Simulation summary

C7 Ge1 (space group P4̄3m), B substituting for Ge, 1 out of 8 / PET-OMat-S+D3(BJ) (machine-learned potential) / energy of substitution: -4.21 eV